Calculated properties

HfZr2Ag [P4/mmm], -1% biaxial strain in the (110) plane
functional: AM05
density of states within about 0.2 eV of the Fermi level: 0.832 states/eV per atom
mean Fermi velocity: 2.857 10⁵ m/s

ordered Rb2K0.5Na0.5As [No. 187]
functional: DFT (LDA)
density of states within about 0.2 eV of the Fermi level: 0.568 states/eV per atom

La2BiO2 [I4/mmm]
functional: DFT-HSE06
density of states within about 0.2 eV of the Fermi level: 0.122 states/eV per atom

In5N2Sb3 [No. 44], 3 GPa
functional: v2-sregTM
density of states within about 0.2 eV of the Fermi level: 0.263 states/eV per atom

CrZn [No. 129]
functional: SCAN+rVV10
density of states within about 0.2 eV of the Fermi level: 0.619 states/eV per atom
mean Fermi velocity: 3.170 10⁵ m/s

ordered Sn0.5Ge0.5 [No. 216]
functional: DFT (LDA)
density of states within about 0.2 eV of the Fermi level: 0.020 states/eV per atom
shear modulus (Hill average): 37.39 GPa
Young's modulus (Hill average): 91.70 GPa
energy relative to the P21 structure: -89.04 meV/atom
Poisson's ratio (Hill average): 0.226
Vickers hardness (empirical estimate): 5.645 GPa

TiPtS3Te [No. 156]
functional: DFT (LDA)
density of states within about 0.2 eV of the Fermi level: 0.414 states/eV per atom

Pd4NiCoSn2 [No. 47]
functional: DFT-HSE06
density of states within about 0.2 eV of the Fermi level: 0.262 states/eV per atom
spin polarisation near the Fermi level: -3.84 %
largest spin moment on one atom: 1.924 μB

Cd3Lu4Ga [No. 123]
functional: WC
density of states within about 0.2 eV of the Fermi level: 0.693 states/eV per atom

Nb8Fe [No. 69], 4 GPa
functional: r²SCAN+rVV10
density of states within about 0.2 eV of the Fermi level: 0.948 states/eV per atom

MoCoIrGe [No. 216]
functional: rev-vdW-DF2
density of states within about 0.2 eV of the Fermi level: 0.673 states/eV per atom
mean Fermi velocity: 2.436 10⁵ m/s

NbW2S5Te [No. 8], -1.5% biaxial strain parallel to (010)
functional: r²SCAN+rVV10
density of states within about 0.2 eV of the Fermi level: 0.340 states/eV per atom

Zr3Rh2Ga4 [No. 174], 8 GPa
functional: vdW-DF3-opt1
density of states within about 0.2 eV of the Fermi level: 0.317 states/eV per atom

YAlSi2 [No. 164]
functional: OFR2
density of states within about 0.2 eV of the Fermi level: 0.277 states/eV per atom

VRu2MoN4 [No. 156]
functional: r²SCAN+rVV10
density of states within about 0.2 eV of the Fermi level: 0.640 states/eV per atom

Ta3Cr2Mo4 [No. 164], uniaxial strain ε = +1.5% along [1-100]
functional: optPBE-vdW
density of states within about 0.2 eV of the Fermi level: 0.614 states/eV per atom

V3Mo3RhGa [No. 146]
functional: DFT (LDA)
density of states within about 0.2 eV of the Fermi level: 1.264 states/eV per atom

V3Ag [Pm-3m], at 7.5 GPa
functional: DFT-r2SCAN
density of states within about 0.2 eV of the Fermi level: 1.578 states/eV per atom
mean Fermi velocity: 2.508 10⁵ m/s

Sr2Rh4CuSb3 [No. 115]
functional: DFT-r2SCAN
density of states within about 0.2 eV of the Fermi level: 0.672 states/eV per atom

SnS [P63/mmc]
functional: HSE12s
density of states within about 0.2 eV of the Fermi level: 0.115 states/eV per atom

V4Pd [No. 69], 12 GPa
functional: DFT-PBEsol
density of states within about 0.2 eV of the Fermi level: 1.144 states/eV per atom
shear modulus (Hill average): 58.79 GPa
Young's modulus (Hill average): 163.7 GPa
Poisson's ratio (Hill average): 0.392
longitudinal speed of sound in a polycrystal: 6.373 km/s
transverse speed of sound in a polycrystal: 2.681 km/s

Sc5Ag4Tl [No. 123]
functional: OFR2
remark: doubtful: the average over energy may be far from the value at the Fermi level itself, and can even change the other way
density of states within about 0.2 eV of the Fermi level: 0.791 states/eV per atom

Hf2S [No. 194]
functional: DFT-PBEsol
density of states within about 0.2 eV of the Fermi level: 0.448 states/eV per atom

LiNbPt2 [No. 123], -1% biaxial strain parallel to (001)
functional: DFT-HSE06
density of states within about 0.2 eV of the Fermi level: 0.400 states/eV per atom